C3H9IPb (P2_1/m)
functional: PBEsol+D3
conduction-band effective mass: 0.72 m₀

Bi3CuSiSe7 (P6_3)
functional: DFT-PBEsol
conduction-band effective mass: 0.26 m₀

In2O3 (Cmc2_1), -3% biaxial strain in the (001) plane
functional: r2SCAN+rVV10
conduction-band effective mass: 0.29 m₀
experimental value: unstrained In2O3 (cubic, Ia-3): electron mass = 0.3 m_e

ReO3-type WO3
functional: DFT-r2SCAN
remark: doubtful
conduction-band effective mass: 0.26 m₀
experimental value: WO3 (P21/c): electron mass = 0.9 m_e (298 K, approximate value)

K2ZnSnSe4 (I-42m)
functional: DFT-PBEsol
remark: doubtful
conduction-band effective mass: 0.45 m₀

ScBi3Se4Te2 (Cm)
functional: r2SCAN+D3(BJ)
conduction-band effective mass: 0.29 m₀

NaYIn2I6 (R3)
functional: WC
conduction-band effective mass: 1.39 m₀

LaAlSiO5 (C2/c)
functional: AM05
conduction-band effective mass: 0.56 m₀

Pb2Sc2O5 (P4/mmm)
functional: DFT-HSE06
conduction-band effective mass: 0.28 m₀

AgAlGeO4 (I-4)
functional: HLE17
conduction-band effective mass: 0.60 m₀

GaAl3P3As (R3m), on the lattice of GaAl3P3Sb
functional: DFT-HSE06
conduction-band effective mass: 0.33 m₀

Ac2O3 (P-3m1), -1% biaxial strain in the (0001) plane
functional: OFR2
conduction-band effective mass: 0.32 m₀

defect chalcopyrite CdAl2Te4
functional: DFT-PBEsol
remark: doubtful
conduction-band effective mass: 0.30 m₀

C7H3F2N (P2_1/m), at 1.5 GPa
functional: optB88-vdW
conduction-band effective mass: 2.29 m₀

C10H8BrN3O2 (P21/m)
functional: DFT (LDA)
remark: doubtful
conduction-band effective mass: 9.25 m₀

C6H5NO3 (P2_1/m), at 1 GPa
functional: DFT (LDA)
conduction-band effective mass: 2.14 m₀

NaAlSe2 (I-42d)
functional: DFT (LDA)
conduction-band effective mass: 0.21 m₀

C7H10O5 (P2_1)
functional: rVV10
conduction-band effective mass: 3.85 m₀

La2FeAlO6 (C2/m), +3% biaxial strain in the (001) plane, other dimensions held
functional: DFT-PBEsol
remark: doubtful
conduction-band effective mass: 2.21 m₀

Mg6NAsBi2 (Fm-3m)
functional: DFT-r2SCAN
conduction-band effective mass: 0.05 m₀

Mg3Pb3Se5Te (P3m1)
functional: HLE16
conduction-band effective mass: 1.02 m₀

Zn3HgSSe3 (Pm)
functional: LMBJ
conduction-band effective mass: 0.19 m₀

C7H4BrNS (P2_1), at 1.5 GPa
functional: rVV10
conduction-band effective mass: 1.77 m₀

C26H10F4S4 (P2_1/c), at 0.5 GPa
functional: rev-vdW-DF2
conduction-band effective mass: 8.65 m₀

Ag4SiGeS6 (P1), -2% uniaxial strain along [100]
functional: DFT-PBEsol
conduction-band effective mass: 0.16 m₀

C9H3BCl4F2N2 (P-1), at 3 GPa
functional: HSE06+D3(BJ)
conduction-band effective mass: 2.06 m₀

Mg3In2P4 (C2/c), at 6 GPa
functional: vdW-DF3-opt1
conduction-band effective mass: 0.35 m₀

tetragonal BiOBr, -3% biaxial strain in the (001) plane
functional: PBEsol+D3(BJ)
conduction-band effective mass: 0.36 m₀

Ga2B2P3Sb (R3m)
functional: DFT (LDA)
remark: doubtful
conduction-band effective mass: 0.24 m₀

phenacite-type Ge3N4, +1.2% shear strain between [1-100] and [11-20]
functional: DFT-PBEsol
conduction-band effective mass: 0.24 m₀

PbI2 (Pnma)
functional: DFT-r2SCAN
conduction-band effective mass: 0.38 m₀

Mg6Te5Se (C2/m), -2.4% uniaxial strain along [010]
functional: DFT-HSE06
conduction-band effective mass: 0.23 m₀